| formula | symmetry | case | method | result |
|---|---|---|---|---|
| CrLiF4 | Cmmm | - | a learned potential, quasi-harmonic to first order, on a structure that the potential relaxed and DFT didn't | αL (directional avg., 300 K, ML potential) 24.2 10⁻⁶/K; thermodynamic Grüneisen parameter at 300 K computed with a machine-learned interatomic potential 1.16; (∂P/∂T)_V at 300 K from a machine-learned interatomic potential 3.63 MPa/K; αa(300 K) from a machine-learned interatomic potential 8.0 10⁻⁶/K; b-axis CTE at 300 K (ML potential) 58.4 10⁻⁶/K; linear thermal expansion coefficient αc at 300 K calculated with a machine learning interatomic potential 6.2 10⁻⁶/K |
| AlNb2Sb3 | P-4m2 | - | r²SCAN | net spin moment 0.0 μB/atom |
| LiSb2Te | P-3m1 | - | r2SCAN, for the best-conducting or the mean polarisation | lowest plasmon energy ħω_p (highest-conductivity or averaged polarization) 4.94 eV |
| ordered Mg0.25Hg0.75 | Imm2 | - | r²SCAN | mean atomic volume 24 Å³ per atom |
| Sb2TeCl | R-3m | - | r2SCAN+rVV10 | mean atomic volume 32 Å³ per atom |
| Ga3MgLi2 | I4_1/amd | - | r²SCAN | mass per unit volume 4.11 g/cm3; cohesive energy of the solid 2.41 eV per atom; Fermi-level density of states 0.34 per eV per atom |
| Li2GeF6 | P-31m | - | r2SCAN+D4 | net spin moment 0.0 μB/atom |
| Li2SiS3 | Imm2 | - | HSE | calculated smallest direct gap 2.61 eV |
| ZnLi2O2 | P4_2/nmc | - | r²SCAN | mean atomic volume 10 Å³ per atom |
| BiMgO4B | Pnma | - | DD-r2SCANH with spin-orbit coupling | calculated bandgap 5.2 eV |
| Sn3Pt2PdAc3 | P-62m | - | r²SCAN | decomposition energy ΔEd (compound minus competing phases) -13 meV atom⁻¹; Fermi-level density of states 0.31 per eV per atom |
| Fr2GeF6 | Fm-3m | - | HSE06, of the electrons alone, at long wavelengths | n_max − n_min 0.000; index of refraction (n) 1.410 |
| GaAgSeS | Pmm2 | - | HSE | net spin moment 0.0 μB/atom |
| Mo2Sb3O12B | P1 | gap: G0W0, wavelength: 589, thickness: 500 | r²SCAN | calculated Kane energy EP of the lowest direct interband transition 0.06 eV |
| K2Sr2Pt | R-3m | - | r2SCAN+rVV10 | calculated bandgap 0.0 eV |
| InMg | P4/mmm | - | r²SCAN | mass per unit volume 5.11 g/cm3; decomposition energy ΔEd (compound minus competing phases) -11 meV atom⁻¹; cohesive energy of the solid 2.19 eV per atom; Fermi-level density of states 0.36 per eV per atom |